{"formula": "LaIrCuZn", "sg": "R3m", "xc": "PBEsol", "elastic constant C13 [GPa]": 60.82, "elastic constant C33 [GPa]": 133.1, "elastic constant C44 [GPa]": 25.09, "Poisson's ratio (Hill average)": 0.337, "longitudinal speed of sound in a polycrystal [km/s]": 3.719, "transverse speed of sound in a polycrystal [km/s]": 1.845}
{"formula": "Rb3ClBr2", "sg": "P-3m1", "xc": "PBEsol+SOC", "elastic constant C13 [GPa]": 11.79, "elastic constant C33 [GPa]": 20.51, "elastic constant C44 [GPa]": 11.60, "Poisson's ratio (Hill average)": 0.285, "longitudinal speed of sound in a polycrystal [km/s]": 2.740, "transverse speed of sound in a polycrystal [km/s]": 1.503}
{"formula": "Rb2PBr5", "sg": "I4mm", "xc": "HISS", "elastic constant C13 [GPa]": 7.30, "elastic constant C33 [GPa]": 17.15, "elastic constant C44 [GPa]": 6.55, "Poisson's ratio (Hill average)": 0.259, "longitudinal speed of sound in a polycrystal [km/s]": 2.286, "transverse speed of sound in a polycrystal [km/s]": 1.304}
{"formula": "YGaSe2", "sg": "R-3m", "xc": "WC", "elastic constant C13 [GPa]": 29.81, "elastic constant C33 [GPa]": 76.73, "elastic constant C44 [GPa]": 36.08, "Poisson's ratio (Hill average)": 0.235, "longitudinal speed of sound in a polycrystal [km/s]": 4.050, "transverse speed of sound in a polycrystal [km/s]": 2.385}
{"formula": "PtPd2Au", "sg": "P4/mmm", "xc": "PBEsol", "elastic constant C13 [GPa]": 202.3, "elastic constant C33 [GPa]": 251.8, "elastic constant C44 [GPa]": 83.86, "Drude plasma energy (mean over directions) [eV]": 6.767, "Drude plasma energy (in the basal plane) [eV]": 6.821, "Drude plasma energy (along c) [eV]": 6.657}
{"formula": "Ba2AgCu", "sg": "R3m", "xc": "HISS", "elastic constant C13 [GPa]": 7.55, "elastic constant C33 [GPa]": 20.65, "elastic constant C44 [GPa]": 4.70, "Poisson's ratio (Hill average)": 0.297, "longitudinal speed of sound in a polycrystal [km/s]": 2.376, "transverse speed of sound in a polycrystal [km/s]": 1.277}
{"formula": "BaIrGa2", "sg": "R-3m", "xc": "PBEsol", "elastic constant C13 [GPa]": 36.14, "elastic constant C33 [GPa]": 96.81, "elastic constant C44 [GPa]": 24.52, "Drude plasma energy (mean over directions) [eV]": 5.116, "Drude plasma energy (in the basal plane) [eV]": 5.965, "Drude plasma energy (along c) [eV]": 2.715}
{"formula": "SrAl2S4", "sg": "I422", "xc": "r²SCAN", "elastic constant C13 [GPa]": 19.81, "elastic constant C33 [GPa]": 130.1, "elastic constant C44 [GPa]": 26.26, "Poisson's ratio (Hill average)": 0.238, "longitudinal speed of sound in a polycrystal [km/s]": 5.227, "transverse speed of sound in a polycrystal [km/s]": 3.067}
{"formula": "Ga5Al3P8", "sg": "R3m", "xc": "PBEsol", "elastic constant C13 [GPa]": 42.85, "elastic constant C33 [GPa]": 171.5, "elastic constant C44 [GPa]": 44.21, "Poisson's ratio (Hill average)": 0.255, "Vickers hardness (empirical estimate) [GPa]": 7.562, "longitudinal speed of sound in a polycrystal [km/s]": 6.626}
{"formula": "Pt2CuAl", "sg": "I4/mmm", "xc": "PBEsol", "elastic constant C13 [GPa]": 189.5, "elastic constant C33 [GPa]": 267.7, "elastic constant C44 [GPa]": 103.0, "Drude plasma energy (mean over directions) [eV]": 6.805, "Drude plasma energy (in the basal plane) [eV]": 5.897, "Drude plasma energy (along c) [eV]": 8.330}
{"formula": "NbB2", "sg": "R-3m", "xc": "r²SCAN", "elastic constant C13 [GPa]": 106.2, "elastic constant C33 [GPa]": 686.4, "elastic constant C44 [GPa]": 179.0, "Poisson's ratio (Hill average)": 0.235, "longitudinal speed of sound in a polycrystal [km/s]": 8.610, "transverse speed of sound in a polycrystal [km/s]": 5.065}
{"formula": "Ba4CaS5", "sg": "I4/mmm", "xc": "PBEsol", "elastic constant C13 [GPa]": 18.06, "elastic constant C33 [GPa]": 107.0, "elastic constant C44 [GPa]": 19.29, "Poisson's ratio (Hill average)": 0.261, "longitudinal speed of sound in a polycrystal [km/s]": 4.500, "transverse speed of sound in a polycrystal [km/s]": 2.558}
{"formula": "AgCuCo2O4", "sg": "P-6m2", "xc": "r²SCAN", "elastic constant C13 [GPa]": 122.5, "elastic constant C33 [GPa]": 485.4, "elastic constant C44 [GPa]": 24.95, "Poisson's ratio (Hill average)": 0.350, "longitudinal speed of sound in a polycrystal [km/s]": 6.303, "transverse speed of sound in a polycrystal [km/s]": 3.024}
{"formula": "BeZn2STe2", "sg": "P6_3mc", "xc": "PBEsol", "elastic constant C13 [GPa]": 32.92, "elastic constant C33 [GPa]": 131.3, "elastic constant C44 [GPa]": 23.71, "Poisson's ratio (Hill average)": 0.286, "longitudinal speed of sound in a polycrystal [km/s]": 4.400, "transverse speed of sound in a polycrystal [km/s]": 2.409}
{"formula": "ScInSe2", "sg": "P63/mmc", "xc": "HSE06", "elastic constant C13 [GPa]": 25.32, "elastic constant C33 [GPa]": 92.41, "elastic constant C44 [GPa]": 23.95, "Poisson's ratio (Hill average)": 0.251, "longitudinal speed of sound in a polycrystal [km/s]": 3.918, "transverse speed of sound in a polycrystal [km/s]": 2.261}
{"formula": "CdInPSe", "sg": "R3m", "xc": "GAM", "elastic constant C13 [GPa]": 25.27, "elastic constant C33 [GPa]": 91.36, "elastic constant C44 [GPa]": 19.95, "Poisson's ratio (Hill average)": 0.282, "longitudinal speed of sound in a polycrystal [km/s]": 3.995, "transverse speed of sound in a polycrystal [km/s]": 2.200}
{"formula": "K6OPo2", "sg": "P-3m1", "xc": "PBEsol", "elastic constant C13 [GPa]": 10.11, "elastic constant C33 [GPa]": 26.65, "elastic constant C44 [GPa]": 9.66, "Poisson's ratio (Hill average)": 0.242, "longitudinal speed of sound in a polycrystal [km/s]": 2.844, "transverse speed of sound in a polycrystal [km/s]": 1.659}
{"formula": "In2AlP2As", "sg": "P3m1", "xc": "PBEsol", "elastic constant C13 [GPa]": 38.02, "elastic constant C33 [GPa]": 129.3, "elastic constant C44 [GPa]": 29.91, "Poisson's ratio (Hill average)": 0.286, "Vickers hardness (empirical estimate) [GPa]": 5.167, "longitudinal speed of sound in a polycrystal [km/s]": 5.067}
{"formula": "PbZnSSe", "sg": "P6_3mc", "xc": "rVV10", "elastic constant C13 [GPa]": 21.22, "elastic constant C33 [GPa]": 67.16, "elastic constant C44 [GPa]": 7.98, "Poisson's ratio (Hill average)": 0.340}
{"formula": "Cs2MgPbSe4", "sg": "I-42m", "xc": "PBEsol+D3", "elastic constant C13 [GPa]": 8.98, "elastic constant C33 [GPa]": 66.88, "elastic constant C44 [GPa]": 9.70, "Poisson's ratio (Hill average)": 0.287, "longitudinal speed of sound in a polycrystal [km/s]": 2.613, "transverse speed of sound in a polycrystal [km/s]": 1.427}
{"formula": "GaAlAsSb", "sg": "P3m1", "xc": "r²SCAN", "elastic constant C13 [GPa]": 26.32, "elastic constant C33 [GPa]": 139.5, "elastic constant C44 [GPa]": 30.54, "Poisson's ratio (Hill average)": 0.246, "Vickers hardness (empirical estimate) [GPa]": 5.799, "longitudinal speed of sound in a polycrystal [km/s]": 4.919}
{"formula": "YAuTe2", "sg": "R-3m", "xc": "PBEsol", "elastic constant C13 [GPa]": 39.96, "elastic constant C33 [GPa]": 146.8, "elastic constant C44 [GPa]": 1.46, "Poisson's ratio (Hill average)": 0.423}
{"formula": "Sc2SbS", "sg": "R3m", "xc": "PBEsol", "elastic constant C13 [GPa]": 59.41, "elastic constant C33 [GPa]": 169.4, "elastic constant C44 [GPa]": 49.50, "Drude plasma energy (mean over directions) [eV]": 2.830, "Drude plasma energy (in the basal plane) [eV]": 3.213, "Drude plasma energy (along c) [eV]": 1.838}
{"formula": "CuBTe2", "sg": "I-42d", "xc": "PBEsol", "elastic constant C13 [GPa]": 60.12, "elastic constant C33 [GPa]": 115.0, "elastic constant C44 [GPa]": 57.67, "Poisson's ratio (Hill average)": 0.262, "longitudinal speed of sound in a polycrystal [km/s]": 4.641, "transverse speed of sound in a polycrystal [km/s]": 2.634}